First-principles data

| crystal | symmetry | case | method | surface energy [J/m2] |
|---|---|---|---|---|
| Ba₃In₄Sn₄(100) surface | Immm | Ba₃In₄Sn₄-terminated, with Ba₃In₄Sn₄ beneath | DFT (r2SCAN) | 0.5 |
| Ca₂PtZn₆(10-10) surface | P-3m1 | CaZn-terminated, with 2 Zn beneath | DFT (r2SCAN) | 0.8 |
| γ-Ge3N4 | Fd-3m | (110) surface, ending in half a plane of N over half a plane of Ge, half a plane of N and Ge2N2 | DFT (r2SCAN) | 2.5 |
| CN₂Sc₆(001) surface | C2/m | Sc-terminated, with N, Sc, Sc and C beneath | DFT (r2SCAN) | 2.0 |
| O₇P₂Zr(100) surface | Pa-3 | O-terminated, with P beneath | DFT (r2SCAN) | 0.8 |
| ClHSc(0001) surface | R-3m | Cl-terminated, with Sc beneath | r²SCAN+rVV10 | 0.1 |
| Ag₂CdS₄Sn(010) surface | Pc | AgCdS₂-terminated, with SnS beneath | r²SCAN+rVV10 | 0.4 |
| MnN(010) surface | Pmmn | N-terminated, with Mn beneath | DFT (r2SCAN) | 1.5 |
| S₂Sc₃Se₂(201) surface | C2/m | Se-terminated, with Sc beneath | DFT (r2SCAN) | 0.6 |
| In₇Pd₃(110) surface | Im-3m | terminated by half a layer of In, with Pd beneath | DFT (r2SCAN) | 0.9 |
| Mn(110) surface | P4₁32 | terminated by half a layer of Mn, with Mn beneath | DFT (r2SCAN) | 1.8 |
| NaHF2 | Pnnm | (010) surface, ending in F over NaH | DFT (r2SCAN) | 0.3 |